Computed values

With SevenNet-0 (machine-learned potential), we obtain for Ag2VNbO6 (#225) a longitudinal speed of sound in a polycrystal of 6.367 km/s, a transverse speed of sound in a polycrystal of 2.954 km/s and an elastic Debye temperature of 431.7 K.
Calculations on HfTa3C4 (#221) with SevenNet-0 (machine-learned potential) yield a longitudinal speed of sound in a polycrystal of 6.003 km/s, a transverse speed of sound in a polycrystal of 3.143 km/s and an elastic Debye temperature of 463.6 K.
With MACE-MPA-0 (machine-learned potential), we obtain for HfNiSi (#216) a longitudinal speed of sound in a polycrystal of 5.364 km/s, a transverse speed of sound in a polycrystal of 2.883 km/s and an elastic Debye temperature of 380.4 K.
Calculations on rock-salt MgSe (#225) with CHGNet 0.3.0 (machine-learned potential) yield a longitudinal speed of sound in a polycrystal of 4.293 km/s, a transverse speed of sound in a polycrystal of 1.638 km/s and an elastic Debye temperature of 201.2 K.
Calculations on Si-II with r2SCAN meta-GGA yield a longitudinal speed of sound in a polycrystal of 7.662 km/s, a transverse speed of sound in a polycrystal of 4.136 km/s and an elastic Debye temperature of 553.8 K. Experimentally, Si (Fd-3m) has a longitudinal speed of sound of 9.101 km/s and a transverse speed of sound of 5.35 km/s (298 K, isotropic average from elastic moduli). Experimentally, Si (phase not stated) has a Debye temperature of 645 K (low temperature limit).
With SevenNet-0 (machine-learned potential), we obtain for Ba4ZrSn3O12 (#229) a longitudinal speed of sound in a polycrystal of 6.180 km/s, a transverse speed of sound in a polycrystal of 3.548 km/s and an elastic Debye temperature of 477.3 K.
Calculations on AlScO3 (#221) with MACE-MPA-0 (machine-learned potential) yield a longitudinal speed of sound in a polycrystal of 9.598 km/s, a transverse speed of sound in a polycrystal of 5.479 km/s and an elastic Debye temperature of 853.4 K. Experiment gives AlScO3 (perovskite, Pnma) a longitudinal speed of sound of 10.08 km/s (isotropic aggregate value) and a transverse speed of sound of 5.72 km/s (isotropic aggregate value).
Calculations on B2AlAs3 (#44) with r2SCAN meta-GGA yield a longitudinal speed of sound in a polycrystal of 6.992 km/s, a transverse speed of sound in a polycrystal of 4.304 km/s and an elastic Debye temperature of 555.2 K.